Computed values

amorphous ternary oxide containing gallium and zinc in a mole ratio of 2 to 1, Ga atom (bonded to 4 O; 2.82 Å from the defect) at an O vacancy holding two H (charge +2; as one H on metal and a hydroxyl; the missing O was bonded to 3 Ga; nearest metals Ga at 1.6 Å, Ga at 2.0 Å, Ga at 2.7 Å, Ga at 3.4 Å and Ga at 3.4 Å) by HSE06 on r2SCAN geometries (remark: such values missed their lab check; a learned potential made the glass; includes a lasting rearrangement of the glass; the sign means little, as η is near 1) => nuclear quadrupole coupling constant C_Q of ⁷¹Ga 28.0 MHz
amorphous In-Ga-Zn-O (In:Ga:Zn = 2:2:1), Ga atom (bonded to 5 O; to 4 O without the defect; 2.31 Å from the defect) at interstitial H (charge +1; as a hydroxyl; nearest metals Ga at 2.3 Å, Zn at 2.5 Å, Zn at 2.9 Å, In at 3.0 Å and In at 3.1 Å) by HSE06 on r2SCAN geometries (remark: such values missed their lab check; a learned potential made the glass) => nuclear quadrupole coupling constant C_Q of ⁷¹Ga -7.9 MHz
amorphous ternary oxide containing indium and gallium in a mole ratio of 1 to 1, Ga atom (bonded to 4 O; 2.81 Å from the defect) at an O vacancy (charge +2; the missing O was bonded to 1 In and 2 Ga; nearest metals Ga at 2.3 Å, Ga at 2.3 Å, Ga at 2.6 Å, Ga at 2.8 Å and In at 3.1 Å) by HSE06 on r2SCAN geometries (remark: such values missed their lab check; a learned potential made the glass; the sign means little, as η is near 1) => nuclear quadrupole coupling constant C_Q of ⁷¹Ga -10.9 MHz
non-crystalline Ga<sub>2</sub>O<sub>3</sub>, Ga atom (bonded to 5 O at 1.81 to 2.03 Å), defect-free, melt-quenched sample 1 by r2SCAN with semicore states (remark: such values missed their lab check; a learned potential made the glass; the sign means little, as η is near 1) => nuclear quadrupole coupling constant C_Q of ⁷¹Ga -10.7 MHz
amorphous ternary oxide containing indium and gallium in a mole ratio of 3 to 1, Ga atom (neighbours O at 1.87, 1.91, 1.95, 1.95 and 2.04 Å; nearest metal In at 2.99 Å; 2.52 Å from the defect) at interstitial H (charge +1; as a hydroxyl; nearest metals Ga at 2.4 Å, In at 2.5 Å, Ga at 2.5 Å, In at 2.6 Å and In at 3.3 Å) by r²SCAN (remark: such values missed their lab check; a learned potential made the glass) => nuclear quadrupole coupling constant C_Q of ⁷¹Ga 12.9 MHz, quadrupole asymmetry parameter η 0.42
amorphous In-Ga-Zn-O (In:Ga:Zn = 1:4:1), Ga atom (bonded to 4 O; 3.28 Å from the defect) at an O vacancy (charge 0; the missing O was bonded to 1 In and 2 Ga; nearest metals In at 1.1 Å, Ga at 1.5 Å, Ga at 3.2 Å, Ga at 3.3 Å and Ga at 3.4 Å) by r²SCAN (remark: such values missed their lab check; a learned potential made the glass; includes a lasting rearrangement of the glass) => nuclear quadrupole coupling constant C_Q of ⁷¹Ga -15.4 MHz, quadrupole asymmetry parameter η 0.79
low-density amorphous InGaZnO<sub>4</sub> (4.75 g/cm³), Ga atom (bonded to 4 O at 1.83 to 1.90 Å) (the higher in coupling of 2 such), defect-free, melt-quenched sample 3 by LAK on r2SCAN geometries (remark: such values missed their lab check; a learned potential made the glass; the sign means little, as η is near 1) => nuclear quadrupole coupling constant C_Q of ⁷¹Ga -17.5 MHz
amorphous In-Ga-Zn-O (In:Ga:Zn = 4:2:3), Ga atom (bonded to 4 O; 3.21 Å from the defect) at interstitial H (charge -1; as a hydroxyl; nearest metals Zn at 2.5 Å, In at 2.7 Å, In at 2.7 Å, In at 2.9 Å and Ga at 3.1 Å) by HSE06 on r2SCAN geometries (remark: such values missed their lab check; a learned potential made the glass; it may ionize in a larger cell; metals trap two of the electrons, and in HSE06 such forms are almost never as stable as charge +1; the sign means little, as η is near 1) => nuclear quadrupole coupling constant C_Q of ⁷¹Ga -9.6 MHz
amorphous Ga-Zn oxide (Ga:Zn = 1:1), Ga atom (with a share of the trapped electrons; neighbours O at 1.88, 1.91 and 2.00 Å; nearest metal Zn at 2.38 Å; 1.34 Å from the defect) at an O vacancy holding one H (charge -1; as H on metal; the missing O was bonded to 2 Ga and 2 Zn; nearest metals Ga at 1.3 Å, Zn at 1.8 Å, Zn at 2.1 Å, Zn at 3.2 Å and Zn at 3.4 Å) by r²SCAN (remark: such values missed their lab check; a learned potential made the glass; metals trap two of the electrons, and in HSE06 such forms are almost never as stable as charge +1) => nuclear quadrupole coupling constant C_Q of ⁷¹Ga -26.0 MHz, quadrupole asymmetry parameter η 0.55
amorphous ternary oxide containing indium and gallium in a mole ratio of 1 to 2, Ga atom (bonded to 4 O; to 5 O without the defect; 2.16 Å from the defect) at an O vacancy holding two H (charge +2; as one H on metal and a hydroxyl; the missing O was bonded to 1 In and 2 Ga; nearest metals Ga at 1.8 Å, In at 2.1 Å, Ga at 2.2 Å, In at 3.3 Å and Ga at 3.6 Å) by r²SCAN (remark: such values missed their lab check; a learned potential made the glass; the structure isn't a minimum in HSE06) => nuclear quadrupole coupling constant C_Q of ⁷¹Ga -23.4 MHz, quadrupole asymmetry parameter η 0.71
amorphous In-Ga-Zn-O (In:Ga:Zn = 1:3:2), Ga atom (bonded to 4 O; 3.77 Å from the defect) at an O vacancy holding one H (charge +1; as H on metal; the missing O was bonded to 1 In and 2 Ga; nearest metals Ga at 1.9 Å, Ga at 1.9 Å, In at 2.7 Å, Zn at 3.4 Å and In at 3.5 Å) by r²SCAN (remark: such values missed their lab check; a learned potential made the glass) => nuclear quadrupole coupling constant C_Q of ⁷¹Ga 14.3 MHz, quadrupole asymmetry parameter η 0.25
amorphous In-Ga-Zn oxide (In:Ga:Zn = 2:1:1), Ga atom (bonded to 4 O at 1.78 to 1.91 Å), defect-free, quenched sample 7 by r²SCAN (remark: such values missed their lab check; a learned potential made the glass; the sign means little, as η is near 1) => nuclear quadrupole coupling constant C_Q of ⁷¹Ga 17.3 MHz, quadrupole asymmetry parameter η 1
amorphous ternary oxide containing indium and gallium in a mole ratio of 1 to 5, Ga atom (bonded to 5 O; 3.05 Å from the defect) at an O vacancy holding two H (charge +2; as one H on metal and a hydroxyl; the missing O was bonded to 1 In and 3 Ga; nearest metals Ga at 1.9 Å, Ga at 2.2 Å, Ga at 2.3 Å, In at 2.5 Å and Ga at 3.6 Å) by LAK on r2SCAN geometries (remark: such values missed their lab check; a learned potential made the glass; the sign means little, as η is near 1) => nuclear quadrupole coupling constant C_Q of ⁷¹Ga 16.7 MHz
amorphous In-Ga-Zn-O (In:Ga:Zn = 2:3:1), Ga atom (bonded to 5 O; 3.55 Å from the defect) at an O vacancy holding one H (charge +1; as H on metal; the missing O was bonded to 1 In and 2 Ga; nearest metals Ga at 1.7 Å, In at 2.0 Å, Ga at 2.8 Å, Ga at 2.9 Å and Ga at 3.3 Å) by HSE06 on r2SCAN geometries (remark: such values missed their lab check; a learned potential made the glass) => nuclear quadrupole coupling constant C_Q of ⁷¹Ga -12.2 MHz
amorphous In-Ga-Zn-O (In:Ga:Zn = 3:1:1), Ga atom (bonded to 4 O; 3.86 Å from the defect) at an O vacancy (charge +2; the missing O was bonded to 2 In and 1 Ga; nearest metals Ga at 1.9 Å, In at 2.2 Å, In at 2.2 Å, In at 3.4 Å and In at 3.8 Å) by HSE06 on r2SCAN geometries (remark: such values missed their lab check; a learned potential made the glass; includes a lasting rearrangement of the glass) => nuclear quadrupole coupling constant C_Q of ⁷¹Ga 19.7 MHz
amorphous ternary oxide containing gallium and zinc in a mole ratio of 5 to 1, Ga atom (bonded to 4 O; 3.04 Å from the defect) at an O vacancy (charge +2; the missing O was bonded to 2 Ga and 2 Zn; nearest metals Ga at 2.2 Å, Ga at 2.4 Å, Zn at 2.5 Å, Zn at 2.7 Å and Ga at 3.0 Å) by r²SCAN (remark: such values missed their lab check; a learned potential made the glass; includes a lasting rearrangement of the glass; the sign means little, as η is near 1) => nuclear quadrupole coupling constant C_Q of ⁷¹Ga 14.6 MHz, quadrupole asymmetry parameter η 0.95
amorphous In-Ga-Zn-O (In:Ga:Zn = 3:1:2), Ga atom (bonded to 5 O; 3.32 Å from the defect) at interstitial H (charge -1; as H on metal; nearest metals Zn at 1.8 Å, In at 1.9 Å, Zn at 2.5 Å, In at 2.7 Å and Ga at 3.3 Å) by LAK on r2SCAN geometries (remark: such values missed their lab check; a learned potential made the glass; usually not the lowest form at this charge; includes a lasting rearrangement of the glass) => nuclear quadrupole coupling constant C_Q of ⁷¹Ga -26.0 MHz
amorphous In-Ga-Zn-O (In:Ga:Zn = 1:2:1), Ga atom (bonded to 4 O; to 5 O without the defect; 3.97 Å from the defect) at an O vacancy holding one H (charge +1; as H on metal; the missing O was bonded to 1 In, 2 Ga and 1 Zn; nearest metals Ga at 1.8 Å, Ga at 2.1 Å, In at 2.2 Å, Zn at 2.4 Å and Zn at 3.6 Å) by LAK on r2SCAN geometries (remark: such values missed their lab check; a learned potential made the glass) => nuclear quadrupole coupling constant C_Q of ⁷¹Ga -15.5 MHz
amorphous In-Ga-Zn oxide (In:Ga:Zn = 3:2:1), Ga atom (bonded to 4 O; 2.61 Å from the defect) at an O vacancy (charge 0; the missing O was bonded to 2 In and 1 Ga; nearest metals In at 1.8 Å, In at 2.3 Å, Ga at 2.6 Å, Ga at 3.0 Å and Ga at 3.3 Å) by r²SCAN (remark: such values missed their lab check; a learned potential made the glass; it may ionize in a larger cell) => nuclear quadrupole coupling constant C_Q of ⁷¹Ga 23.8 MHz, quadrupole asymmetry parameter η 0.60
amorphous ternary oxide containing gallium and zinc in a mole ratio of 1 to 5, Ga atom (bonded to 4 O; 2.28 Å from the defect) at interstitial H (charge -1; as a hydroxyl; nearest metals Zn at 2.2 Å, Ga at 2.3 Å, Zn at 2.5 Å, Zn at 2.6 Å and Zn at 2.7 Å) by LAK on r2SCAN geometries (remark: such values missed their lab check; a learned potential made the glass; metals trap two of the electrons, and in HSE06 such forms are almost never as stable as charge +1; includes a lasting rearrangement of the glass) => nuclear quadrupole coupling constant C_Q of ⁷¹Ga 20.1 MHz
amorphous In-Ga-Zn oxide (In:Ga:Zn = 4:1:1), Ga atom (bonded to 5 O; 2.46 Å from the defect) at interstitial H (charge -1; as a hydroxyl; nearest metals Ga at 2.5 Å, In at 2.6 Å, In at 2.7 Å, Ga at 2.8 Å and In at 3.1 Å) by r²SCAN (remark: such values missed their lab check; a learned potential made the glass; metals trap two of the electrons, and in HSE06 such forms are almost never as stable as charge +1; includes a lasting rearrangement of the glass; the sign means little, as η is near 1) => nuclear quadrupole coupling constant C_Q of ⁷¹Ga -9.6 MHz, quadrupole asymmetry parameter η 0.99
amorphous In-Ga-Zn-O (In:Ga:Zn = 1:1:2), Ga atom (bonded to 4 O; 3.11 Å from the defect) at interstitial H (charge -1; as H on metal; nearest metals Ga at 1.6 Å, Zn at 2.1 Å, Ga at 2.6 Å, Zn at 2.7 Å and Ga at 3.1 Å) by r²SCAN (remark: such values missed their lab check; a learned potential made the glass; usually not the lowest form at this charge; the sign means little, as η is near 1) => nuclear quadrupole coupling constant C_Q of ⁷¹Ga -13.5 MHz, quadrupole asymmetry parameter η 0.97
amorphous ternary oxide containing gallium and zinc in a mole ratio of 1 to 2, Ga atom (bonded to 4 O at 1.80 to 1.87 Å) (the highest in coupling of 3 such), defect-free, melt-quenched sample 2 by HSE06 on r2SCAN geometries (remark: such values missed their lab check; a learned potential made the glass; the sign means little, as η is near 1) => nuclear quadrupole coupling constant C_Q of ⁷¹Ga 17.9 MHz